[r2SCAN meta-GGA] Heusler Pd2HfSn in Fm-3m: wavelength at the reflectance minimum = 480 nm, reflectance at the dip minimum = 36 %
[r2SCAN meta-GGA] Sc4BCl6 in No. 55: wavelength at the reflectance minimum = 480 nm, reflectance at the dip minimum = 9 %
[r2SCAN meta-GGA] Zr2CS in No. 160: wavelength at the reflectance minimum = 410 nm, reflectance at the dip minimum = 34 %
[r2SCAN meta-GGA] HfRu6Ga5 in No. 65: wavelength at the reflectance minimum = 670 nm, reflectance at the dip minimum = 33 %
[r2SCAN+rVV10] Ba3Ag2P4 in No. 12: wavelength at the reflectance minimum = 610 nm, reflectance at the dip minimum = 32 %
[r2SCAN meta-GGA] YScZn2Sn2 in P63/mmc: wavelength at the reflectance minimum = 390 nm, reflectance at the dip minimum = 48 %
[r2SCAN meta-GGA] YScNi2Zn in No. 44: wavelength at the reflectance minimum = 470 nm, reflectance at the dip minimum = 50 %
[r2SCAN meta-GGA] Sc3AuC in No. 174: wavelength at the reflectance minimum = 400 nm, reflectance at the dip minimum = 33 %